Simulation summary

When thermal ALD of Ir on Ir(111) from IrH(CO)4, then O3, then H2 (doses: 10 Pa for 2 s then 100 Pa for 10 s then 100 Pa for 10 s, with 5 s purges) is calculated with a mean-field microkinetic model on r2SCAN+rVV10//rev-vdW-DF2 (worse than guessing on published processes) (remark: this model missed its lab check; the model has no sink for the precursor's carbon, so any that stays limits growth; no sign that the precursor is stable; saturation is unsure, as dense layers rebuild the surface), the highest temperature of the ALD window (scanned from 50 to 400 °C) is 100 °C.

We ran a mean-field microkinetic model on optB88-vdW//rev-vdW-DF2 (worse than guessing on published processes) on thermal atomic layer deposition of ruthenium on Ru(10-15) from sequential pulses of ruthenocene, O3 and H2 (doses: 10 Pa for 2 s then 100 Pa for 10 s then 100 Pa for 10 s, with 5 s purges) (remark: this model missed its lab check; every site acts as a step edge in the model; the precursor already loosens a ligand as it lands; the model has no sink for the precursor's carbon, so any that stays limits growth; no sign that the precursor is stable) and found that its highest temperature of the ALD window (scanned from 50 to 400 °C) is 400 °C.